Calculated properties

crystal & symmetry & case & theory & remark & result \\
\hline
zinc-blende GeSi & - & interstitial Mn (Mn$_{\mathrm{i}}$) & r2SCAN with HSE06 band edges & a lower state may be missing; such peaks were too low in GaN & emission peak if radiative (hole capture at charge 0) 0.59 eV \\
gas-phase reaction Cd(OtBu)2 → Cd(OH)(OtBu) + Me2C=CH2 & - & - & transition-state theory on CCSD(T)//PBE0-D3(BJ) & not checked against measurements & log10 of the high-pressure rate constant in s⁻¹ (200 °C) -13.7; log10 of the high-pressure rate constant in s⁻¹ (300 °C) -8.8; log10 of the high-pressure rate constant in s⁻¹ (400 °C) -5.3 \\
a-Si$_{3}$N$_{4}$ with an areal density of 4.3 per nm² for NH$_{2}$ and 4.3 per nm² for NH & - & reaction [C6H4N3]* + MoO2Cl2 → Cl* + [C6H4N3]MoO2Cl at a full inhibitor layer of benzotriazole (bound by benzotriazole + NH2* → C6H4N3* + NH3; 3.4 per nm²), slab cell with a surface area of 1.16 nm² & rev-vdW-DF2//r2SCAN+rVV10 & not checked against measurements; its edge-sharing tetrahedra may be unusually reactive; one patch of a glass that a learned potential made; the slab has a lower form & reaction energy (from the separated reactants to the adsorbed products) 0.45 eV; reaction energy (from the separated reactants to the separated products) 0.82 eV \\
a-In-Zn-O (cation ratio In:Zn = 5:1) & - & O atom (bonded to 3 In and 1 Zn at 2.04 to 2.18 Å), quenched structure 1, no defects & HSE06 on r2SCAN geometries & such values missed their lab check; a learned potential made the glass; the sign means little, as η is near 1 & quadrupole coupling C_Q of ¹⁷O 0.91 MHz \\
the gas-phase dissociative ionization e⁻ + Ir(C4H6) → Ir⁺ + 1,3-C4H6 + 2 e⁻ & - & ligand: butadiene & B2GP-PLYP-D3(BJ)//ωB97X-D3(BJ) & not checked against measurements; includes a large, rough spin-orbit shift; a ground state's spin is unsure & thermochemical threshold energy at 0 K 11.18 eV \\
ZrO$_{2}$ + 6.25 at.% Nd (cation basis), orthorhombic Pbca, antipolar, with 1.56% of O sites empty to balance the dopant charge & - & stress-free, Zr$_{30}$Nd$_{2}$O$_{63}$ SQS supercell, one configuration & HSE06 on r2SCAN+rVV10 geometries & not checked against measurements; 4f levels left out & highest filled level relative to the polar Pca21 phase's (aligned at the anions) -0.08 eV; lowest empty level relative to the polar Pca21 phase's (aligned at the anions) 0.04 eV \\
clean ruthenium (0001) surface & - & tricarbonyl(2,3-dimethylbutadiene)ruthenium adsorbed on a full inhibitor layer of aniline (bound by aniline → C6H6N* + ½ H2; 1.9 per nm²), slab cell with a surface area of 1.57 nm² & rev-vdW-DF2//r2SCAN+rVV10 & not checked against measurements; it binds more strongly between the inhibitors & molecular adsorption energy (negative if bound) -0.71 eV \\
4H-SiC & - & Pt-for-Si substitution (PtSi), 4H structure, defect on Si_h with net charge -1 and 3 unpaired electrons, carrier scattering not included, 1e20 defects per cm³ & PBEsol (partly with r2SCAN force constants) + T-matrix and Boltzmann transport & the same calculation in r2SCAN missed its lab check on dopants that give free carriers; the defect's scattering is probably a little low; leaves out scattering by the defect's spin or reorientation; from a small supercell, whose images affect the defect strongly & lattice thermal conductivity at 300 K (perpendicular to c) 132 W/(m K); lattice thermal conductivity at 300 K (along c) 118 W/(m K) \\
cubic Al1 Ni1 & Pm$\bar{3}$m, No. 221 & Cl at a vacancy trap on the Al sublattice, Cl coordination: 8 Ni + 5 Al & r2SCAN+rVV10 on rescaled r2SCAN geometries & not checked against measurements; the small cell strains the interstitial, raising its energy; the lone vacancy reconstructs, with one Ni atom moved from its own site to a site of Al & binding energy of interstitial Cl to the vacancy (positive if they attract, without zero-point energy) 4.04 eV; binding energy of interstitial Cl to the vacancy (positive if they attract, with zero-point energy from r2SCAN) 4.08 eV \\
O at an interstitial site in a-InGaZnO$_{4}$ & - & at a site where it rests at charge 0 as a peroxide ion, with O bonded to Ga at 2.00 Å, Zn at 2.28 Å, and O bonded to Ga at 1.93 Å, Zn at 2.14 Å, In at 2.43 Å & DFT-r2SCAN & a learned potential made the glass; not checked against measurements, and a related check on crystals missed; a single hole may be bound too weakly; one site in one model; a lower form of another sort isn't counted & transition level below conduction band (0/-1) 0.24 eV; transition level above valence band (0/-1) 1.01 eV \\
transition state of the gas-phase ligand exchange Pt(MeCp)(CH3)3 + AlH(CH3)2 → PtH(MeCp)(CH3)2 + Al(CH3)3 & - & 2-step reaction in the singlet state, step 2 & ωB97X-D3(BJ) & - & Pt-C distance (bond that the reaction breaks) 2.86 Å; Pt-C Mayer bond order (bond that the reaction breaks) 0.14; Al-H distance (bond that the reaction breaks) 2.01 Å; Al-H Mayer bond order (bond that the reaction breaks) 0.17; Pt-H distance (bond that the reaction forms) 1.56 Å; Pt-H Mayer bond order (bond that the reaction forms) 0.68 \\
amorphous SiO$_{2}$ with 4.1×10¹⁴ OH/cm² & - & pentakis(dimethylamido)tantalum adsorbed on a full inhibitor layer of bis(dimethylamino)dimethylsilane (bound by SiMe2(NMe2)2 + H* → SiC4H12N* + C2H7N; 2.1 per nm²), slab cell with a surface area of 1.45 nm² & transition-state theory on r2SCAN+rVV10 & not checked against measurements; one patch of a glass that a learned potential made; the slab has a lower form; with estimated vibrations & Arrhenius activation energy of molecular desorption (250 °C) 0.71 eV; log10 of the prefactor of molecular desorption in s⁻¹ (250 °C) 19.6; log10 of the rate constant of molecular desorption in s⁻¹ (150 °C) 11.2; log10 of the rate constant of molecular desorption in s⁻¹ (250 °C) 12.8 \\
gas-phase reaction CFCl3 → CFCl2 + Cl & - & - & a collision-limit estimate on CCSD(T)//PBE0-D3(BJ) & not checked against measurements & log10 of an upper bound on the high-pressure rate constant in s⁻¹ (200 °C) -16.2; log10 of an upper bound on the high-pressure rate constant in s⁻¹ (300 °C) -10.3; log10 of an upper bound on the high-pressure rate constant in s⁻¹ (400 °C) -6.2 \\
tetragonal Sb2 Ti1 & I4/mcm, No. 140 & structure optimized with r2SCAN & r2SCAN + SOC & - & ballistic conductance per area (across the (001) plane) 0.113 ×10¹⁵ S/m²; ballistic conductance per area (across the (100) plane) 0.0953 ×10¹⁵ S/m²; ballistic conductance per area (across the (110) plane) 0.0950 ×10¹⁵ S/m²; ballistic conductance per area (across the (101) plane) 0.109 ×10¹⁵ S/m²; ballistic conductance per area (across the (111) plane) 0.108 ×10¹⁵ S/m² \\
organosilicate glass (SiCOH) with two methyl groups to three Si (modelled as Si27C18O45H54) & - & reaction Si-CH3 + HF → Si-F + CH4 of one molecule with one Si-CH3 bond, at one 1.83 Å bond picked as typical, with the attacked Si bonded to 3 O and 1 C, and the leaving C to 3 H and 1 Si at angles of 108°, 111° and 113° to the bond, with the molecule beside it, before it reacts & r2SCAN+rVV10 & the glass is a bond-switching model & distance from the attacked Si to the leaving C 1.83 Å; distance from the attacked Si to the molecule's F 4.08 Å; distance from the molecule's F to the transferred H 0.95 Å; distance from the leaving C to the transferred H 5.17 Å \\
Zr5Sn3N & P63/mcm & r2SCAN structure & HSE06 + Boltzmann transport with a constant relaxation time & the same calculation in r2SCAN missed its lab check on Hall coefficients for a constant mean free path & ordinary weak-field Hall coefficient at 295 K (negative if electron-like) (field along a) 0.536 ×10⁻¹⁰ m³/C; ordinary weak-field Hall coefficient at 295 K (negative if electron-like) (field along c) 8.79 ×10⁻¹⁰ m³/C; ordinary weak-field Hall coefficient at 295 K (negative if electron-like) (averaged over directions) 3.29 ×10⁻¹⁰ m³/C \\